Computed values

We ran r2SCAN+rVV10 on the etch step (*O)SiF3 + H(g) → *O• + SiHF3(g) (H• breaking the last Si-O back bond, from the Si side; once the site has reacted with 2 HF) on α-cristobalite SiO2(101) with 4.9 × 10¹⁴ F atoms per cm² (lateral cell area of 1.63 nm²) and found that its Si-H distance at the transition state (a bond that the reaction forms) is 1.50 Å, its Si-O distance at the transition state (a bond that the reaction breaks) is 1.93 Å and its lower bound on the transition state's imaginary frequency is 415 cm-1. We ran transition-state theory on r2SCAN+rVV10 (no better than guessing on published processes) on the initial uptake of MoO2Cl2 after the inhibitor butylphosphonic acid (100 Pa; a layer with a one-molecule gap in each cell wherever it stays) on TiN(111) with a monolayer of O occupying the next N sites and an H:O ratio of 1:3 in that layer, versus amorphous HfO2 with 6.7 OH per nm² (gas-phase precursor at a pressure of 10 Pa) (remark: this method missed its lab check on sticking probabilities; first steps on ideal surfaces, not a film's selectivity; one patch of a glass that a learned potential made; the limits are for a further step that takes 1 s or no time; this approach missed its lab check on selectivity; uptake on HfO2 is rough; uptake on oxidised TiN is rough) and found that its lower limit of log10 of the uptake rate on oxidised TiN over that on HfO2 (250 °C) is -1.5, its lower limit of log10 of the uptake rate on oxidised TiN over that on HfO2 (400 °C) is -2.0, its lower limit of log10 of the uptake rate on oxidised TiN over that on HfO2 (550 °C) is -1.8, its upper limit of log10 of the uptake rate on oxidised TiN over that on HfO2 (250 °C) is 2.8, its upper limit of log10 of the uptake rate on oxidised TiN over that on HfO2 (400 °C) is 3.3 and its upper limit of log10 of the uptake rate on oxidised TiN over that on HfO2 (550 °C) is 3.5.